Simulation summary

| Compound | Symmetry | System | Method | Remark | Result |
|---|---|---|---|---|---|
| MgSc6HfO12 | C2, #5 | (001) biaxial strain, ε = -1.5% | DFT (PBE) | doubtful | harmonic average of the effective mass of holes over crystal directions 2.829 m₀ |
| Sr2AsH | P4/mmm, #123 | -3% biaxial strain parallel to (001), zero out-of-plane strain | DFT (LDA) | doubtful | near-Fermi-level density of states (DOS, window half-width ≈ 0.2 eV) 0.029 states/eV per atom |
| LaAlRu | Imma, #74 | (001) biaxial strain, ε = +2.25% | LAK | - | near-Fermi-level density of states (DOS, window half-width ≈ 0.2 eV) 0.569 states/eV per atom |
| ScYAlN3 | I4mm | - | PET-MAD-S 1.6+D3(BJ) (machine-learned potential) | - | formation energy -1.73 eV per atom |
| Ge2Si | Imm2, #44 | at p = 8 GPa | DFT (r2SCAN) | - | softest optical mode frequency at q = 0 (negative if unstable) 85.28 cm-1 |
| TiSnS2Se2 | P3m1, #156 | - | DFT (PBE) | - | calculated E_gap 0.00 eV |
| In2BPSb2 | P3m1 | - | PET-OMAD-S (machine-learned potential) | - | B0 59 GPa |
| GeO2 | - | 2D sheet | hybrid DFT (HSE06) | - | calculated E_gap 4.87 eV |